rev-vdW-DF2 run on I2* on Si-terminated NbSi2(10-12) (remark: some starts fell apart, so it may be short-lived) finished: nearest surface Si distance from adsorbate I = 2.87 Å, r(I–I) within the adsorbate = 2.91 Å
rev-vdW-DF2 run on SiCl2I2 adsorbed on Si-terminated ZrSi2(021) (axes c < a < b) finished: nearest surface Si distance from adsorbate I = 3.01 Å, nearest surface Zr distance from adsorbate I = 3.15 Å, intra-adsorbate Cl–Si bond length = 2.08 Å, intra-adsorbate Si–I bond length = 2.64 Å
rev-vdW-DF2 run on cyclo[CH(SiI2)CHCHCHCH] adsorbed on Si-terminated tetragonal MoSi2(112) (remark: the surface itself rearranges) finished: nearest surface Si distance from adsorbate I = 2.92 Å, nearest surface Mo distance from adsorbate Si = 2.54 Å, shortest Si_ads–Si_surf distance = 2.78 Å, nearest surface Si distance from adsorbate C = 1.95 Å, longest I–Si bond in the adsorbed species = 2.64 Å, intra-adsorbate Si–C bond length = 1.92 Å
rev-vdW-DF2 run on atomic I adsorbed on Si-terminated TaSi2(10-12) precovered with 6.5 I per nm², 1.53 nm² cell (remark: the search may have missed a lower arrangement of the layer) finished: nearest surface Si distance from adsorbate I = 2.54 Å, nearest surface Ta distance from adsorbate I = 2.92 Å
rev-vdW-DF2 run on atomic I adsorbed on Si-terminated Mo3Si(110) precovered with 8.9 Si per nm², 1.35 nm² cell finished: nearest surface Si distance from adsorbate I = 2.49 Å
rev-vdW-DF2 run on I2* on Si-terminated NiSi2(111) finished: nearest surface Si distance from adsorbate I = 2.70 Å, nearest surface Ni distance from adsorbate I = 3.02 Å, r(I–I) within the adsorbate = 2.94 Å